When a sheet of WMoO6 (Pmc21) (1 layer) is calculated with rVV10, the ΔH<sub>f</sub> is -2.13 eV/atom.